DFT results

Li and Si co-doped wurtzite AlN (8.33% and 16.7% of cation sites, respectively), single-domain, fully relaxed Al$_{36}$Si$_{8}$Li$_{4}$N$_{48}$ supercell, one special quasi-random structure by r2SCAN+rVV10 (remark: this method missed its lab check) -> piezoelectric constant d33 4.8 pm/V, piezoelectric constant d31 -1.9 pm/V, piezoelectric constant d15 -2.5 pm/V, piezoelectric constant d33,f of a clamped film (along c) 3.75 pm/V
In-substituted wurtzite Al$_{0.67}$Sc$_{0.33}$N (4.17% cation-site substitution), single-domain, fully relaxed Al$_{30}$Sc$_{16}$In$_{2}$N$_{48}$ supercell, one special quasi-random structure by r2SCAN+rVV10 (remark: this method missed its lab check) -> piezoelectric constant d33 22.7 pm/V, piezoelectric constant d31 -8.3 pm/V, piezoelectric constant d15 -2.5 pm/V, piezoelectric constant d33,f of a clamped film (along c) 12.03 pm/V
ZrO$_{2}$ in the polar orthorhombic Pca2_1 phase, stress-free, single domain, axis 1 the long one and 3 along the polarization as counted from fluorite by HSE06 (remark: not checked against measurements) -> piezoelectric constant d33 -1.7 pm/V, piezoelectric constant d31 -4.2 pm/V, piezoelectric constant d32 -2.5 pm/V, piezoelectric constant d15 -3.9 pm/V, piezoelectric constant d24 7.2 pm/V, piezoelectric constant d33,f of a clamped film (along c) -3.56 pm/V
polar orthorhombic HfO$_{2}$ with both Sn substitution (6.25% of cation sites) and uncompensated O-site vacancies (3.12% of O sites), σ = 0, Hf$_{30}$Sn$_{2}$O$_{62}$ SQS (one configuration), monodomain, direction 1 = longest axis, direction 3 = +P defined from the fluorite structure by r2SCAN+rVV10 (remark: not checked against measurements) -> piezoelectric constant d33 -1.6 pm/V, piezoelectric constant d31 -3.5 pm/V, piezoelectric constant d32 -2.8 pm/V, piezoelectric constant d15 -3.6 pm/V, piezoelectric constant d24 6.1 pm/V, piezoelectric constant d33,f of a clamped film (along c) -3.43 pm/V